- hydrogenated amorphous silicon carbonitride (SiCN:H) with 39% H (modelled as Si36N22C28H54), reaction Si-H + HBr → Si-Br + H2 of one molecule with one Si-H bond, at one 1.5 Å bond picked for a low transition state, with the attacked Si bonded to 1 H, 2 N and 1 C, and the leaving H to 1 Si: PBE0-D3(BJ) on r²SCAN+rVV10 geometries (remark: not checked against measurements; the glass is a bond-switching model) encounter complex energy relative to the infinitely separated molecule and glass -0.55 eV
- GeS2 in the amorphous state, reaction Ge-S + HF → Ge-F + H-S of one molecule with one Ge-S bond, for one 2.25 Å Ge–S bond chosen for its low-energy transition state, attacked Ge coordinated by 4 S, leaving S by 2 Ge, Ge–S–Ge angle 104°: rev-vdW-DF2 on r²SCAN+rVV10 geometries (remark: not checked against measurements; a learned potential made the glass; other bonds change too; includes a lasting rearrangement of the glass) encounter complex energy relative to the infinitely separated molecule and glass -0.16 eV
- Si44N62H26 model of a-SiN:H with 20% hydrogen content, reaction Si-N + H2 → Si-H + H-N of one molecule with one Si-N bond, attack on Si bonded to 4 N, cleaving one typical 1.8 Å bond to N that links 3 Si, at 113° and 140° to that bond: rev-vdW-DF2 on r²SCAN+rVV10 geometries (remark: not checked against measurements; the glass is a bond-switching model) encounter complex energy relative to the infinitely separated molecule and glass 0.10 eV
- H-containing amorphous SiOCN (11 at.% H, simulated as Si40O40N18C10H14), reaction Si-O + H2 → Si-H + H-O of one molecule with one Si-O bond, representative scissile bond of 1.63 Å, attacked Si center bearing 3 O and 1 C, departing O 2-fold coordinated by Si with a bond angle of 160°: PBE0-D3(BJ) on r²SCAN+rVV10 geometries (remark: not checked against measurements; the glass is a bond-switching model) encounter complex energy relative to the infinitely separated molecule and glass 0.19 eV
- amorphous Si2N2O, reaction Si-N + NH3 → Si-NH2 + H-N of one molecule with one Si-N bond, at one 1.69 Å bond picked as typical, with the attacked Si bonded to 1 O and 3 N, and the leaving N to 3 Si at angles of 90° and 156° to the bond: r²SCAN+rVV10 (remark: not checked against measurements; a learned potential made the glass) encounter complex energy relative to the infinitely separated molecule and glass 0.92 eV
- organosilicate glass (SiCOH) with one methyl group to each Si (modelled as Si22C22O33H66), reaction Si-O + HCl → Si-Cl + H-O of one molecule with one Si-O bond, at one 1.64 Å bond picked for a low transition state, with the attacked Si bonded to O at 1.62, O at 1.64, O at 1.65 and C at 1.84 Å, and the leaving O to 2 Si at an angle of 127° to the bond: PBE0-D3(BJ) on r²SCAN+rVV10 geometries (remark: not checked against measurements; the glass is a bond-switching model) encounter complex energy relative to the infinitely separated molecule and glass -0.48 eV
- methylated silica glass (SiCOH) with three Si atoms for every two methyl groups (simulation cell Si27C18O45H54), reaction Si-CH3 + HCl → Si-Cl + CH4 of one molecule with one Si-CH3 bond, site selected as typical, Si–C distance 1.85 Å, first shell of 3 O and 1 C for the attacked Si, 3 H and 1 Si for the leaving C, Si–C–neighbor angles 108°, 112°, 113°: PBE0-D3(BJ) on r²SCAN+rVV10 geometries (remark: not checked against measurements; the glass is a bond-switching model) encounter complex energy relative to the infinitely separated molecule and glass -0.38 eV
- hydrogenated amorphous silicon carbide (SiC:H) with 42% H (modelled as Si40C44H60), reaction Si-C + HF → Si-F + H-C of one molecule with one Si-C bond, at one 1.95 Å bond picked as typical, with the attacked Si bonded to 1 H and 3 C, and the leaving C to 4 Si at angles of 108°, 109° and 110° to the bond: r²SCAN+rVV10 (remark: not checked against measurements; the glass is a bond-switching model) encounter complex energy relative to the infinitely separated molecule and glass -0.14 eV
- OSG (SiCOH) with a Si-CH2-Si to Si-O-Si ratio of 1:3 (Si32C16O48H32 cell), reaction Si-O + H2 → Si-H + H-O of one molecule with one Si-O bond, a single typical 1.63 Å bond between the attacked Si (bound to 4 O) and the leaving O (bound to 2 Si, bond angle 128°): r²SCAN on r²SCAN+rVV10 geometries (remark: not checked against measurements; the glass is a bond-switching model) encounter complex energy relative to the infinitely separated molecule and glass -0.04 eV
- amorphous phosphosilicate with a 1:8 phosphorus-to-silicon atom ratio (represented by Si32P4O74), reaction P=O + HF → P(F)-OH of one molecule with one P=O bond, at one 1.45 Å bond picked for a low product, with the attacked P bonded to 4 O, and the double bond's O to 1 P: r²SCAN on r²SCAN+rVV10 geometries (remark: not checked against measurements; the glass is a bond-switching model) encounter complex energy relative to the infinitely separated molecule and glass -0.58 eV
- amorphous SiO2 with one OH group to six Si (modelled as Si36O75H6), reaction Si-O + H2 → Si-H + H-O of one molecule with one Si-O bond, at one 1.64 Å bond picked for a low transition state, with the attacked Si bonded to 4 O, and the leaving O to 2 Si at an angle of 120° to the bond: r²SCAN on r²SCAN+rVV10 geometries (remark: not checked against measurements; the glass is a bond-switching model) encounter complex energy relative to the infinitely separated molecule and glass -0.04 eV
- H-containing amorphous SiBCN (8 at.% H, simulated as Si28B24N54C8H10), reaction Si-N + HF → Si-F + H-N of one molecule with one Si-N bond, for a single 1.8 Å bond selected for its low transition-state energy, attacked Si coordinated by 3 N and 1 C, leaving N by 3 Si at 100° and 107° to that bond: PBE0-D3(BJ) on r²SCAN+rVV10 geometries (remark: not checked against measurements; the glass is a bond-switching model; this glass's gap and easiest reactions may be those of defects) encounter complex energy relative to the infinitely separated molecule and glass -0.82 eV
- Si4O5N2 in the amorphous state, reaction Si-O + NH3 → Si-NH2 + H-O of one molecule with one Si-O bond, representative scissile bond of 1.61 Å, attacked Si center bearing 3 O and 1 N, departing O 2-fold coordinated by Si with a bond angle of 131°: rev-vdW-DF2 on r²SCAN+rVV10 geometries (remark: not checked against measurements; a learned potential made the glass) encounter complex energy relative to the infinitely separated molecule and glass 0.27 eV
- silicon oxycarbide (amorphous, 9 at% C, 0 at% H, model formula Si42C10O64), reaction Si-O + H2O → Si-OH + H-O of one molecule with one Si-O bond, attack at Si bearing 3 O and 1 C, leaving O 2-fold coordinated by Si with a 125° bond angle, one 1.68 Å bond chosen for low TS and product energies: r²SCAN on r²SCAN+rVV10 geometries (remark: not checked against measurements; the glass is a bond-switching model) encounter complex energy relative to the infinitely separated molecule and glass -0.37 eV
- hydrogenated amorphous silicon carbonitride (SiCN:H) with 21% H (modelled as Si46N32C26H28), reaction Si-C + H2O → Si-OH + H-C of one molecule with one Si-C bond, at one 2.08 Å bond picked as typical, with the attacked Si bonded to 1 H, 1 N and 2 C, and the leaving C to 1 H and 3 Si at angles of 93°, 120° and 138° to the bond: PBE0-D3(BJ) on r²SCAN+rVV10 geometries (remark: not checked against measurements; the glass is a bond-switching model; this glass's gap and easiest reactions may be those of defects) encounter complex energy relative to the infinitely separated molecule and glass 0.15 eV
- CaMgSi2O6 in the amorphous state, reaction Mg-O + H2O → Mg-OH + H-O of one molecule with one Mg-O bond, at one 1.91 Å bond picked as typical, with the attacked Mg bonded to 4 O, and the leaving O to 1 Si, 1 Mg and 1 Ca at angles of 98° and 142° to the bond: PBE0-D3(BJ) on r²SCAN+rVV10 geometries (remark: not checked against measurements; a learned potential made the glass; other bonds change too; the search is unsure in glasses with a metal) encounter complex energy relative to the infinitely separated molecule and glass -0.01 eV
- amorphous LaAlO3, reaction La-O + NH3 → La-NH2 + H-O of one molecule with one La-O bond, at one 2.45 Å bond picked as typical, with the attacked La bonded to 6 O, and the leaving O to 1 Al and 3 La at angles of 99°, 112° and 121° to the bond: r²SCAN+rVV10 (remark: not checked against measurements; a learned potential made the glass; other bonds change too; the search is unsure in glasses with a metal) encounter complex energy relative to the infinitely separated molecule and glass 1.72 eV
- SiO2 (amorphous, ordinary density, from bond switching), reaction Si-O + HF → Si-F + H-O of one molecule with one Si-O bond, for one 1.64 Å Si–O bond chosen for its low-energy transition state, attacked Si coordinated by 4 O, leaving O by 2 Si, Si–O–Si angle 129°: r²SCAN on r²SCAN+rVV10 geometries (remark: not checked against measurements; the glass is a bond-switching model) encounter complex energy relative to the infinitely separated molecule and glass -0.45 eV
- Si28B6P4O75 model of BPSG with three B and two P for every 14 Si, reaction B-O + HF → B-F + H-O of one molecule with one B-O bond, one bond selected for low product energy, r = 1.35 Å, CN(attacked B) = 3 O, CN(leaving O) = 1 B + 1 Si, angle at the leaving atom 134°: rev-vdW-DF2 on r²SCAN+rVV10 geometries (remark: not checked against measurements; the glass is a bond-switching model) encounter complex energy relative to the infinitely separated molecule and glass -0.37 eV
- fluorosilicate glass (SiOF) with 7% F (modelled as Si36F8O68), reaction Si-O + HCl → Si-Cl + H-O of one molecule with one Si-O bond, at one 1.63 Å bond picked for a low transition state, with the attacked Si bonded to 4 O, and the leaving O to 2 Si at an angle of 132° to the bond: rev-vdW-DF2 on r²SCAN+rVV10 geometries (remark: not checked against measurements; the glass is a bond-switching model) encounter complex energy relative to the infinitely separated molecule and glass -0.44 eV
- OSG network (SiCOH) of composition Si30C10O55H30 with a third as many CH3 groups as silicon atoms, reaction Si-O + NH3 → Si-NH2 + H-O of one molecule with one Si-O bond, a single typical 1.61 Å bond between the attacked Si (bound to 4 O) and the leaving O (bound to 2 Si, bond angle 132°): r²SCAN on r²SCAN+rVV10 geometries (remark: not checked against measurements; the glass is a bond-switching model) encounter complex energy relative to the infinitely separated molecule and glass -0.17 eV
- AlN in the amorphous state, reaction Al-N + NH3 → Al-NH2 + H-N of one molecule with one Al-N bond, one representative bond of length 1.84 Å between the attacked Al (bound to 4 N) and the departing N (bound to 4 Al, at 85°, 126° and 129° to the bond): r²SCAN+rVV10 (remark: not checked against measurements; a learned potential made the glass; other bonds change too; the search is unsure in glasses with a metal; includes a lasting rearrangement of the glass) encounter complex energy relative to the infinitely separated molecule and glass 2.24 eV
- silicon-rich hydrogenated amorphous silicon nitride (SiN:H) with 13% H (modelled as Si52N56H16), reaction Si-Si + HF → Si-F + H-Si of one molecule with one Si-Si bond, at one 2.33 Å bond picked as typical, with the attacked Si bonded to 3 N and 1 Si, and the leaving Si to 2 N and 2 Si at angles of 102°, 111° and 134° to the bond: r²SCAN+rVV10 (remark: not checked against measurements; the glass is a bond-switching model) encounter complex energy relative to the infinitely separated molecule and glass -0.49 eV
- amorphous Hf2Si2O5N2, reaction Hf-N + H2O → Hf-OH + H-N of one molecule with one Hf-N bond, at one 2.01 Å bond picked for a low transition state, with the attacked Hf bonded to 3 O and 2 N, and the leaving N to 4 Hf at angles of 96°, 103° and 151° to the bond: r²SCAN+rVV10 (remark: not checked against measurements; a learned potential made the glass; other bonds change too; the search is unsure in glasses with a metal) encounter complex energy relative to the infinitely separated molecule and glass -0.87 eV